DFT results

HSE06+D3(BJ) predicts that Al substituting for Pt in PtBr2I2 (C2/m) (1 in 5) has a computed widest gap near the Fermi level of 1.180 eV and a computed gap between filled and empty levels of 0.000 eV.
r²SCAN predicts that AgCu8 (10-11) (No. 148) (11.3-Å-thick slab) has a surface energy of 1.80 J/m2.
HSE gives the (010) surface of MgAuAg3 (Cmcm) (10.4 Å film) a density of states within about 0.2 eV of the Fermi level of 0.246 states/eV per atom.
PET-OMAD-S+D3(BJ) (machine-learned potential) predicts that Mg3Se2S (No. 6) has a transverse speed of sound in a polycrystal of 1.989 km/s and an elastic Debye temperature of 231.9 K.
optB88-vdW predicts that IrNi2InB (P2/m) has a density of states within about 0.4 eV of the Fermi level of 0.458 states/eV per atom.
WC predicts that substitutional S on the P site (S_P) (next to 3 Al and 1 In) in InAl5P6 (No. 21) (substitution level 1/12) (remark: doubtful: it includes the strain energy of another functional's geometry) has a substitution energy of 0.16 eV.
DFT-LDA gives the (100) surface of ScTiIr (Pnma) (9.7 Å film) (remark: doubtful: it includes the strain energy of another functional's geometry) a surface energy of 2.30 J/m2.
HSE gives Ag3VSe4 (No. 215) a computed band gap of 1.58 eV.
HISS predicts that YInV2O8 (1 0 0) (No. 119) (7.0-Å-thick slab) has a computed smallest direct gap of 5.082 eV.
r2SCAN+D3(BJ) predicts that SnPtS3Te (No. 8) has a lattice constant a of 24.94 Å, a lattice constant b of 3.689 Å and a lattice constant c of 6.396 Å.
WC predicts that substitutional Pd on the Ni site (Pd_Ni) (3-fold site) in Ti4NbNi3Ge4 (No. 6) (substitution level 1/6) (remark: doubtful: it includes the strain energy of another functional's geometry) has a substitution energy of -0.21 eV.
MACE-MPA-0 (machine-learned potential) predicts that Ta2Au (No. 140) has a volume of 18.2 Å³/atom.
PET-OMAD-S (machine-learned potential) gives substitutional Y on the Nb site (Y_Nb) (5-fold site) in γ-Nb4N3 (substitution level 1/20) a substitution energy of -0.83 eV.
PET-MAD-S 1.6 (machine-learned potential) gives ordered Ta1.5Nb1.5S4 (No. 6) a shear modulus (Hill average) of 57.83 GPa, a Young's modulus (Hill average) of 142.7 GPa, a highest zone-centre vibration of the computed cell of 397.6 cm⁻¹, an energy of mixing from Nb3S4 and Ta3S4 in the P63/m structure of -1.389 meV/atom, a Poisson's ratio (Hill average) of 0.234 and a longitudinal speed of sound in a polycrystal of 5.013 km/s.
r²SCAN predicts that ordered Hf0.5Ti0.5N (0 1 0) (No. 59) (6.6-Å-thick slab) has a mean distance to the nearest neighbour of 2.122 Å, a distance between the film's outermost nuclei of 4.516 Å and a shortest distance between two atoms of 2.007 Å.
HSE predicts that AsNO (No. 9) has a computed band gap of 4.11 eV.
PET-OMat-S (machine-learned potential) predicts that ordered ScHf0.5Zr2.5N4 (No. 139) has a transverse speed of sound in a polycrystal of 4.533 km/s and an elastic Debye temperature of 654.8 K.
r²SCAN gives the neutral S vacancy (V_S) in ordered ZnS0.5Se0.25Te0.25 (No. 25) (32 atoms per supercell, pure elements as reference) a defect formation energy of 4.03 eV.
GGA-PBEsol predicts that Sc2Ti2BiSb (No. 107) has a density of states within about 0.4 eV of the Fermi level of 1.104 states/eV per atom.
optPBE-vdW predicts that substitutional Ge on the Ga site (Ge_Ga) in ordered In0.5Ga0.5AlO3 (No. 160) (substitution level 1/4) has a computed widest gap near the Fermi level of 2.133 eV and a computed gap between filled and empty levels of 0.000 eV.
HSE gives substitutional I on the Cl site (I_Cl) (site 3 of 4) in SrCl4 (No. 2) (substitution level 1/24) a computed widest gap near the Fermi level of 3.523 eV and a computed gap between filled and empty levels of 3.523 eV.
GGA-PBEsol predicts that a neutral P interstitial (P_i) in Al7P2As5 (No. 119) (70-atom host supercell) has a net spin moment of the cell of 1 μB and a largest spin moment on one atom of 0.156 μB.
r²SCAN predicts that ZrAgCu (No. 187) has a density of states within about 0.4 eV of the Fermi level of 0.625 states/eV per atom.
GGA-PBEsol gives Pt7ZnCu (No. 149) an energy of formation of -0.19 eV/atom.